First-principles data

Formula & Space group & Functional & a [Å] & c-axis lattice parameter [Å] & Crystallographic density D$_x$ [g/cm³] & Average nearest-neighbor distance ⟨d$_{NN}$⟩ [Å] \\
\hline
ordered In$_{0.4}$Ga$_{0.6}$P$_{0.4}$As$_{0.6}$ & R3m, #160 & r2SCAN & 4.070 & 50.09 & 5.029 & 2.460 \\